Simulation summary

[ensemble Monte Carlo (on r2SCAN's valleys corrected by HSE06)] tetragonal Li2Ga3AlAs2Te4 [P-4m2]: electron drift velocity at 100 kV/cm = 0.96 10⁷ cm/s
[ensemble Monte Carlo (on r2SCAN's valleys corrected by HSE06)] LiInP [P63/mmc] (remark: with couplings borrowed from higher states): electron drift velocity at 100 kV/cm = 0.55 10⁷ cm/s
[ensemble Monte Carlo (on r2SCAN's valleys corrected by HSE06)] monoclinic Zn3Be2S5 [P2_1]: electron drift velocity at 100 kV/cm = 1.18 10⁷ cm/s
[ensemble Monte Carlo (on r2SCAN's valleys corrected by HSE06)] monoclinic CsYCd2Te4 [C2/m], bands: hse06, direction: fastest, kelvin: 300, field: 100, length: 50: electron drift velocity at 100 kV/cm = 0.28 10⁷ cm/s, mean electron energy ⟨E⟩ (F = 100 kV/cm) = 0.074 eV, electron v_avg from x = 0 to 50 nm under an applied field of 100 kV/cm = 0.28 10⁷ cm/s, electron mobility parallel to the electric field (Monte Carlo) = 38 cm²/Vs
[ensemble Monte Carlo (on r2SCAN's valleys corrected by HSE06)] tetragonal AgCuAl2Te4 [I-4]: electron drift velocity at 100 kV/cm = 0.60 10⁷ cm/s
[ensemble Monte Carlo (on r2SCAN's valleys corrected by HSE06)] orthorhombic Cs2BeGeTe4 [Fddd], bands: hse06, direction: fastest, kelvin: 300, field: 100, length: 50: electron drift velocity at 100 kV/cm = 0.08 10⁷ cm/s, mean electron energy ⟨E⟩ (F = 100 kV/cm) = 0.041 eV, electron v_avg from x = 0 to 50 nm under an applied field of 100 kV/cm = 0.07 10⁷ cm/s, electron mobility parallel to the electric field (Monte Carlo) = 8 cm²/Vs
[ensemble Monte Carlo (on r2SCAN's valleys corrected by HSE06)] orthorhombic SiS2 (remark: with couplings borrowed from higher states): electron drift velocity at 100 kV/cm = 0.55 10⁷ cm/s
[ensemble Monte Carlo (on r2SCAN's valleys corrected by HSE06, with an input set by hand)] rhombohedral PbCd(BO3)2 [R-3], bands: hse06, direction: fastest, kelvin: 300, field: 100, length: 50, deformation: 0.5 (remark: with an input chosen by hand): electron drift velocity at 100 kV/cm = 0.53 10⁷ cm/s, mean electron energy ⟨E⟩ (F = 100 kV/cm) = 0.050 eV, electron v_avg from x = 0 to 50 nm under an applied field of 100 kV/cm = 0.51 10⁷ cm/s, electron mobility parallel to the electric field (Monte Carlo) = 62 cm²/Vs